Computed values

Task: estimate the HSE06 on r2SCAN geometries result for an O atom (bonded to 3 Ga; 2.81 Å from the defect) at an O vacancy (charge +2; the missing O was bonded to 2 Ga and 1 Zn; nearest metals Ga at 2.3 Å, Zn at 2.4 Å, Ga at 2.6 Å, Ga at 3.5 Å and Ga at 3.6 Å) in amorphous phase of In-Ga-Zn-O with 1:4:1 cation stoichiometry (remark: such values missed their lab check; a learned potential made the glass).
Answer: quadrupole coupling C_Q of ¹⁷O 5.18 MHz

Task: estimate the HSE06-D3(BJ)//r2SCAN+rVV10 result for the reaction O-H* + BH3 → O-BH2* + H2 (first ligand exchange) on hydroxylated m-HfO2(-111) with 2.3 terminal and 2.3 bridging OH per nm² (1.31 nm² supercell) (remark: not checked against measurements; other bonds change too).
Answer: reaction energy (from the separated reactants to the separated products) -2.23 eV, reaction energy (from the separated reactants to the adsorbed products, before desorption) -2.43 eV and desorption energy of the gaseous product 0.20 eV

Task: estimate the HSE06 ΔSCF on r2SCAN geometries result for a nearest-neighbor Li_i–Ge_Si pair in α-quartz silicon dioxide (P3221, No. 154) (charge -1, atom: Li with 4 O at 1.74 to 2.18 Å, part of the defect) (remark: such values missed their lab check, which had only other elements).
Answer: core-level Li 1s binding-energy shift (relative to interstitial Li at charge +1) -4.17 eV

Task: estimate the HSE06-D3(BJ)//r2SCAN+rVV10 result for the reaction O-H* + ZrCl4 → O-ZrCl3* + HCl (first ligand exchange) on chlorinated α-Al2O3(0001) carrying 5.1 terminal Cl and 5.1 μ-OH groups per nm² (1.37 nm² supercell) (remark: not checked against measurements; includes a rearrangement after desorption).
Answer: desorption energy of the gaseous product -0.26 eV

Task: estimate the RPBE//rev-vdW-DF2 result for AlClF* dissociation to AlCl* + F* on the (110) face of Al-terminated D0₂₃ (ZrAl3-type) ZrAl3.
Answer: activation barrier from the adsorbed reactant 0.47 eV

Q: What does r2SCAN with a full core hole give for an O atom (neighbours Zn at 1.89 Å (which has 4 O), In at 2.06 Å (6 O), In at 2.09 Å (6 O)) in amorphous indium-zinc oxide (1:2 In:Zn) (defect-free, melt-quenched sample 5, broadened by 1 eV, energy scale aligned to the experimental peak of ZnO) (remark: such values missed their lab check; a learned potential made the glass)?
A: The onset of the O K-edge absorption (where the cross-section reaches 0.25 Mb) is 531.39 eV, the centroid of the O K-edge absorption (over 528 to 548 eV) is 538.70 eV, the peak energy of the O K-edge absorption (1st of 3 peaks) is 532.8 eV, the peak energy of the O K-edge absorption (2nd of 3 peaks) is 537.8 eV and the peak energy of the O K-edge absorption (3rd of 3 peaks) is 545.6 eV.

Task: estimate the binary-encounter-Bethe (BEB) theory on G0W0 levels//ωB97X-D3(BJ) result for gaseous ZrCl(NMe2) (name: chloro(dimethylamido)zirconium) (remark: not checked against measurements; a ground state's spin is unsure).
Answer: electron-impact ionization rate coefficient (Maxwellian electrons, kT = 2 eV) 1.8e-15 m³/s, electron-impact ionization rate coefficient (Maxwellian electrons, kT = 3 eV) 8.6e-15 m³/s, electron-impact ionization rate coefficient (Maxwellian electrons, kT = 5 eV) 3.9e-14 m³/s and electron-impact ionization rate coefficient (Maxwellian electrons, kT = 10 eV) 1.6e-13 m³/s

Task: estimate the r2SCAN+rVV10 result for V adatom on a free-standing GaSe monolayer containing a single top-layer Se vacancy (adsorbed state reached from the upper face, periodic substrate layer of 63 atoms).
Answer: highest filled level relative to the vacuum (on the atom's side) -5.11 eV and lowest empty level relative to the vacuum (on the atom's side) -4.22 eV